First-principles data

LAK on r2SCAN geometries predicts that a Ga atom (neighbours O at 1.86, 1.89 and 1.95 Å; nearest metal Ga at 3.07 Å; 1.87 Å from the defect) with the most spin in its sphere at an O vacancy (charge +1; the missing O was bonded to 3 Ga; nearest metals Ga at 1.9 Å, Ga at 2.1 Å, Ga at 2.9 Å, Ga at 3.0 Å and Zn at 3.5 Å) in amorphous Ga-Zn oxide (Ga:Zn = 5:1) (remark: not checked against measurements; a learned potential made the glass; the isotropic part lacks core polarization; this form is never the stable one in HSE06) has an a_iso for ⁶⁹Ga of 2685 MHz, a ⁶⁹Ga hyperfine tensor principal component with the smallest absolute value of 2612 MHz, a principal ⁶⁹Ga hyperfine coupling constant of intermediate magnitude of 2614 MHz and a largest-magnitude principal value of the ⁶⁹Ga hyperfine tensor of 2827 MHz.